Calculated properties

BEEF-vdW predicts that Au2ZnAgPd4In4 in Cm (remark: doubtful: the cell and its end members may not have kept one structure) has an AuAgPd₂In₂–AuZnPd₂In₂ mixing energy (P3m1 endmembers as reference) of -1.497 meV per atom.